DFT results

## orthorhombic SrBaF2Cl2 (space group Imma)
PBE+D3(BJ) results
remark: doubtful: it includes the strain energy of another functional's geometry
energy of mixing from BaFCl and SrFCl in the P4/nmm structure: 12.36 meV/atom